We ran r2SCAN on Sm3Ir (Pnma) (remark: 4f levels left out) and found that its computed band gap E_g is 0.00 eV.
We ran r2SCAN on Hf5Fe4Pt (P4/mmm) and found that its electronic DOS at the Fermi energy is 0.44 per eV per atom.